At the rev-vdW-DF2 level, the band of the C-H stretch of CH bonded to two C (5 modes per cell) at the reacting site after the step O-H* + SiPh(OMe)3 → O-SiPh(OMe)2* + MeOH on amorphous SiO2 with 4.1 OH per nm² (1.5 nm² cell) (remark: one small patch, and a learned potential made the glass; the product may have lower forms) shows a mean length of the bonds involved in the stretch of 1.095 Å.
According to r2SCAN+rVV10, the band of the Si-H stretch of SiH bonded to Ge and two Si (2 modes per cell) at the reacting site before the step H* + H* → H2(g) (at two bonded surface atoms (Si-H and Ge-H)) on hydrogen-terminated Si(110) surface (simulation cell of 1.3 nm²) has a mean length of the bonds involved in the stretch of 1.494 Å and a longitudinal Cartesian force constant between the bonded atoms of 15.9 eV/Å².